Simulation summary

formula  symmetry  case  method  result
rhombohedral Cu₃IS₃Te  No. 160  -  HSE06  computed least direct gap 1.71 eV
Ba2InTaO6  R-3m  -  r2SCAN  density 7.69 g/cm³; energy above competing phases 39 meV/atom; cohesive energy 6.09 eV/atom
orthorhombic FeMnO₄V  No. 74  -  r2SCAN+U  density 4.89 g/cm³; energy above competing phases 28 meV/atom
trigonal Cl₃Lu  No. 162  -  r2SCAN  volume 30.6 Å³/atom
tetragonal CaI₆Sr₂  No. 136  -  r2SCAN+rVV10  computed band gap 4.05 eV
tetragonal Ge₂Ni₂Y  No. 139  wavelength: 633, thickness: 10  r2SCAN  least plasma energy over polarisations 4.50 eV; reflectance at 633 nm 40 %; plasmonic quality −ε1/ε2 at 633 nm 0.00; lightness L* 69; redness a* 0.00; yellowness b* -1
Lu3TaO7  C2221  -  r2SCAN  formation energy -3.66 eV/atom
trigonal CdMg₂P₂  No. 164  -  r2SCAN  density 3.70 g/cm³; energy above competing phases 44 meV/atom; cohesive energy 2.81 eV/atom